Calculated properties

According to N12, a gallium substitutional on nitrogen (Ga_N) in pyrite-type SiN2 (1 in 32) has a computed max. energy gap near E_F of 2.267 eV and a computed energy separation between the highest filled and lowest empty states of 0.433 eV.
According to r2SCAN+rVV10, the (110) surface of NbMo4Cr [P4/mmm] (8.8 Å film) has a DOS near E_F (about ±0.2 eV) of 0.794 states/eV per atom.
According to r2SCAN meta-GGA, a titanium substitutional on zirconium (Ti_Zr) in tetragonal ZrTa3Nb4 [P4/mmm, No. 123] (1 in 4) has an a-axis length of 4.698 angstrom, a lattice parameter c of 6.664 angstrom, a mean distance between the dopant and its 8 nearest neighbours of 2.865 angstrom and a change in average atomic volume of -0.876 %.
At the HSE06 hybrid DFT level, monoclinic GaAl2PSb2 [Cm, No. 8] shows a computed max. energy gap near E_F of 1.361 eV and a computed energy separation between the highest filled and lowest empty states of 1.361 eV.
According to r2SCAN+D3(BJ), a lead substitutional on tin (Pb_Sn) (next to 3 S and 3 Se) in monoclinic V2Sn2S5Se3 [Pm, No. 6] (1 in 4) has an a-axis length of 6.445 angstrom, a length of lattice vector b of 3.534 angstrom, a lattice parameter c of 11.53 angstrom, a mean distance between the dopant and its 6 nearest neighbours of 2.734 angstrom and a change in average atomic volume of 1.302 %.
According to HSE06 hybrid DFT, the (101) facet of tetragonal Fe2Ir3Zn [P4/mmm, No. 123] (7.8 Å film) has a magnetic moment of 1.35 Bohr magnetons per atom.
At the DFT (PBEsol) level, the (001) facet of orthorhombic CaIrInGa2Al [Pmma, No. 51] (14.2 Å film) shows a DOS near E_F (about ±0.2 eV) of 0.412 states/eV per atom.
According to DFT (PBEsol), an oxygen substitutional on boron (O_B) in tetragonal tungsten hemiboride (W2B) [I4/mcm, No. 140] (25% O) has a DOS near E_F (about ±0.4 eV) of 0.517 states/eV per atom.